DFT results

* monoclinic Li2ZnSnSTe3 [Cm]: r2SCAN meta-GGA (remark: without LO-TO splitting) highest optical phonon frequency at Γ 375 cm^-1
* Na<sub>2</sub>AgAsO<sub>4</sub> [I-4]: BEEF-vdW effective mass of electrons 0.41 mₑ
* AgGaSe<sub>2</sub>O<sub>8</sub> [C2/m]: r²SCAN+D3(BJ)-ATM static dielectric constant 8.6
* Ba<sub>4</sub>Sr<sub>2</sub>ZrO<sub>8</sub> [I4/mmm]: HSE06 hybrid DFT (remark: doubtful: it includes the strain energy of another functional's geometry) excess enthalpy over a mechanical mixture of Fm-3m Sr<sub>6</sub>ZrO<sub>8</sub> and Fm-3m Ba<sub>6</sub>ZrO<sub>8</sub> 30.14 meV/atom
* Si<sub>2</sub>TeS<sub>3</sub> [C2]: PET-MAD-S 1.6 (machine-learned potential) average lattice thermal conductivity at 300 K 7.028 W/(m K), Tr(κ<sub>L</sub>)/3 at 300 K with zero isotopic mass variance 7.201 W/(m K)
* Fr<sub>2</sub>AsOCl<sub>4</sub>F [I4mm], uniaxial strain ε = -2.4% along [001]: r2SCAN meta-GGA volume per atom 29.5 Å3/atom
* Mg<sub>3</sub>Te<sub>2</sub>S [Cm]: DFT-LDA (remark: doubtful: it includes the strain energy of another functional's geometry) heat of formation -0.94 eV per atom
* Mg<sub>5</sub>S<sub>2</sub>Se<sub>3</sub> [Imm2]: r2SCAN meta-GGA heat of formation -1.54 eV per atom
* Ga<sub>3</sub>AlP<sub>2</sub>Bi<sub>2</sub> [P3m1]: r²SCAN+rVV10 (remark: doubtful: it includes the strain energy of another functional's geometry) heat of formation -0.13 eV per atom
* rhombohedral WCu2Br6 [R-3]: r²SCAN+rVV10 heat of formation -0.63 eV per atom
* RbCl<sub>2</sub> [I4/mmm]: HSE06 hybrid DFT minimum optical phonon frequency ω<sub>min</sub> at the Γ point (imaginary modes negative) 29.06 cm^-1
* KTlS<sub>3</sub> [Cmc2<sub>1</sub>], +1.12% shear deformation between [001] and [010]: evGW@r²SCAN theoretical E<sub>g</sub> 2.41 eV